transition-state theory on r²SCAN-D4//PBE0-D3(BJ) run on the gas-phase reaction Zr(NEt2)(OMe)3 → Zr(NHEt)(OMe)3 + C2H4 (remark: not checked against measurements) finished: log10 of the high-pressure rate constant in s⁻¹ (200 °C) = -16.0, log10 of the high-pressure rate constant in s⁻¹ (300 °C) = -10.8, log10 of the high-pressure rate constant in s⁻¹ (400 °C) = -7.2
r²SCAN run on wurtzite gallium mononitride in P63mc, No. 186, B on the Ga site, lowest formation energy configuration for each q (remark: not checked against measurements) finished: relaxation volume (charge +1, Fermi level at the valence band top) = -6.5 Å³, relaxation volume (charge +1, Fermi level at the conduction band bottom) = -0.8 Å³, slope of the formation energy with tensile biaxial strain in the (001) plane (charge +1, Fermi level at the valence band top) = 200 meV/%, slope of the formation energy with tensile strain under uniaxial stress along [100] (charge +1, Fermi level at the valence band top) = 68 meV/%
PBE0-D3(BJ) on r²SCAN+rVV10 geometries run on amorphous Si40O40N18C10H14 cell representing SiOCN with 11 at.% H, one H2 molecule, guest in the most stable position of one cell, its centre 2.55 Å from the nearest atom of the empty glass, nearest guest–host pair H–H at 2.40 Å (remark: not checked against measurements; the glass is a bond-switching model) finished: solution energy (from the free gas, negative if bound) = -0.17 eV
LAK on r²SCAN geometries run on amorphous phase of In-Ga-Zn-O with 2:1:1 cation stoichiometry, O atom (bonded to 1 Ga and 3 Zn; 2.86 Å from the defect) at an O vacancy holding one H (charge +1; as H on metal; the missing O was bonded to 2 Ga and 1 Zn; nearest metals Ga at 1.9 Å, Zn at 1.9 Å, Ga at 2.4 Å, Ga at 2.4 Å and Ga at 3.4 Å) (remark: such values missed their lab check; a learned potential made the glass) finished: quadrupole coupling C_Q of ¹⁷O = -2.79 MHz
HSE run on O-vacancy defect in an a-In-Zn-O film composition of In:Zn = 1:1 (atomic), number of atoms: 162, sample index: 4, Fermi level: CBM, reference: ½O2 (remark: a learned potential made the glass; not checked against measurements; the highest saddle's energy is only estimated) finished: lowest formation energy plus long-range migration barrier (charge +2) = 2.76 eV
PBE0-D3(BJ)//ωB97X-D3(BJ) run on the gas-phase dissociation GaCl2(dmp) → GaCl2 + dmp, dmp: 3-dimethylaminopropyl (remark: not checked against measurements) finished: bond dissociation energy at 0 K = 4.03 eV
scalar-relativistic r²SCAN run on isolated system of one neutral sulfur atom and one neutral platinum atom, Pt → S (at rest), vs. E_lab, classical scattering on the repulsive part of V(r), lowest state found (remark: not checked against measurements) finished: nuclear stopping cross section (at 708 eV) = 680 eV Å², nuclear stopping cross section (at 2125 eV) = 1320 eV Å², nuclear stopping cross section (at 7085 eV) = 2390 eV Å², nuclear stopping cross section (at 21255 eV) = 3670 eV Å²
r²SCAN+rVV10//rev-vdW-DF2 run on Ta((CH3)3CN)(N(CH3)2)3 adsorbed on Al-terminated Al3Ta(110) (remark: the same calculation in rev-vdW-DF2 missed its lab check) finished: adsorption energy (negative if bound) = -2.80 eV, formation energy (against Ta(s), CH4(g), NH3(g) and H2(g)) = 6.07 eV